{"compound": "HfO₂:Y,H (Pbcn, Y cation fraction 6.25%, H anion fraction 3.12%)", "system": "stress-free, one quasi-random Hf30Y2O62H2 cell", "method": "PBEsol", "remark": "not checked against measurements", "smallest pseudocubic lattice constant [Å]": 4.945, "bpc (apc ≤ bpc ≤ cpc) [Å]": 5.196, "longest pseudocubic lattice parameter [Å]": 5.679}
{"compound": "c-boron arsenide", "system": "interstitial tantalum (Taᵢ), in the lowest form on its migration path", "method": "HSE06", "remark": "not checked against measurements", "defect relaxation volume in charge state +1 at EF = E_VBM [Å³]": 24.0, "relaxation volume (charge state +1, electron reservoir at the CBM) [Å³]": 22.9}